Calculated properties

| crystal | system | method | r<sub>min</sub>(Zr–Al) measured from the solute [Å] | r<sub>min</sub>(Zr–Ir) measured from the solute [Å] | Bader charge of solute Zr [e] | on-site moment of the Zr solute by Hirshfeld population analysis [Bohr magnetons] | V<sub>Vor</sub>(Zr solute) [Å^3] |
|---|---|---|---|---|---|---|---|
| Zr substituting for Ir at the Σ5 (310)[001] symmetric tilt grain boundary in CsCl-type IrAl | most stable site, one solute atom per 0.85 nm² | r²SCAN | 2.79 | 2.81 | 1.43 | 0.00 | 17.3 |